Calculated properties

| formula | case | functional | remark | shortest bond length Zr-O [Å] | longest bond length Zr-O [Å] | bond length Zr-Cl (to the adsorbate) [Å] |
|---|---|---|---|---|---|---|
| bare monoclinic ZrO2(-111) | surface Zr atom (bonded to 6 O, and to Cl of the adsorbate; 1.3 Å below the adsorbate-free surface's top heavy atom; one of 4 alike) beside reacted WCl6 (split into Cl5W (on O and Zr) and Cl (on Zr)), coverage 0.75 per nm² | r²SCAN+rVV10 | other products may be lower | 2.08 | 2.23 | 2.58 |